Simulation summary

Si at the coincidence interface of Mo(110) with N-terminated TiN(111), one solute atom per 0.98 nm², matched at 14:13 surface cells, rotated by 0.8°, TiN strained by 0.2% and -2.7% by DFT-r2SCAN (remark: not checked against measurements; an idealized interface, with no sites tried inside the TiN; the fracture surfaces are metastable) → free-surface segregation energy from a substitutional site in bulk Mo (negative if bound) (solute on the TiN fracture surface) -1.60 eV
F at the Σ13 symmetric tilt grain boundary of bcc Mo with boundary plane (431) and tilt axis [-111], one segregated atom for every 1.01 nm² of boundary by DFT-r2SCAN (remark: not checked against measurements) → free-surface segregation energy from a substitutional site in bulk Mo (negative if bound) (solute at its most stable site on either fracture surface) -5.97 eV
W at the Mo(110)/TaN(0001) coincidence interface with N-terminated WC-type TaN, interfacial solute density of one atom per 1.05 nm², 15:14 surface cells in coincidence at 0.4°, TaN side strained by 1.4% and -0.7% by DFT-r2SCAN (remark: not checked against measurements; an idealized interface, with no sites tried inside the TaN; may not be fully relaxed; the fracture surfaces are metastable) → free-surface segregation energy from a substitutional site in bulk Mo (negative if bound) (solute on the Mo fracture surface) 0.01 eV
Ti segregated to the coincidence interface between Mo(110) and body-centered cubic Ta(110), 0.63 nm² of interface per solute atom, supercell with 9:8 surface cells, rotation angle 19.5°, in-plane strains in Ta of 1.1% and 1.1% by DFT-r2SCAN (remark: not checked against measurements; an idealized interface, with no sites tried inside the Ta; an atom of the conductor has entered the other material) → free-surface segregation energy from a substitutional site in bulk Mo (negative if bound) (solute on the Mo fracture surface) -0.11 eV
Ti at the Mo(110)/α-quartz SiO2(0001) coincidence interface with O-terminated SiO2, interfacial solute density of one atom per 1.19 nm², 17:6 surface cells in coincidence at 4.7°, SiO2 side strained by -0.9% and -4.3% by DFT-r2SCAN (remark: not checked against measurements; an idealized interface, with no sites tried inside the SiO2; the partner has distorted; the conductor would break within itself first; the fracture surfaces are metastable; the bare oxygen-rich face may have a lower form) → free-surface segregation energy from a substitutional site in bulk Mo (negative if bound) (solute on the Mo fracture surface) -0.11 eV
interfacial S at coincident Mo(110)/Ru(0001), 1.05 nm² of interface per solute atom, supercell with 15:16 surface cells, rotation angle 24.7°, in-plane strains in Ru of 3% and 0.9% by DFT-r2SCAN (remark: not checked against measurements; an idealized interface, with no sites tried inside the Ru) → free-surface segregation energy from a substitutional site in bulk Mo (negative if bound) (solute on the Mo fracture surface) -4.64 eV
P at the Mo(110)/Si-terminated 3C-SiC(111) coincidence interface, interfacial solute density of one atom per 0.84 nm², 6:5 surface cells in coincidence at 19.5°, SiC side strained by 2.3% and 0.2% by DFT-r2SCAN (remark: not checked against measurements; an idealized interface, with no sites tried inside the SiC; includes a transfer of charge that parted faces wouldn't have) → free-surface segregation energy from a substitutional site in bulk Mo (negative if bound) (solute on the SiC fracture surface) -2.05 eV
Co at the Mo(110)/β-Si3N4(0001) coincidence interface, interfacial solute density of one atom per 1.05 nm², 15:2 surface cells in coincidence at 19.5°, Si3N4 side strained by 3.6% and 1.5% by DFT-r2SCAN (remark: not checked against measurements; an idealized interface, with no sites tried inside the Si3N4) → free-surface segregation energy from a substitutional site in bulk Mo (negative if bound) (solute on the Mo fracture surface) -0.47 eV
Si at the Mo(110)/N-terminated wurtzite AlN(000-1) coincidence interface, interfacial solute density of one atom per 0.84 nm², 6:5 surface cells in coincidence at 19.5°, AlN side strained by 1.4% and -0.6% by DFT-r2SCAN (remark: not checked against measurements; an idealized interface, with no sites tried inside the AlN; includes a transfer of charge that parted faces wouldn't have) → free-surface segregation energy from a substitutional site in bulk Mo (negative if bound) (solute on the AlN fracture surface) -3.26 eV
Cu at the Mo/α-Al2O3 coincidence phase boundary, (110) plane of Mo against the Al-terminated (0001) plane of α-Al2O3, interfacial solute density of one atom per 0.77 nm², 11:4 surface cells in coincidence at 7.1°, Al2O3 side strained by 2.4% and -3.9% by DFT-r2SCAN (remark: not checked against measurements; an idealized interface, with no sites tried inside the Al2O3; the cell's two interfaces act on each other across the thin layer) → free-surface segregation energy from a substitutional site in bulk Mo (negative if bound) (solute on the Mo fracture surface) -1.57 eV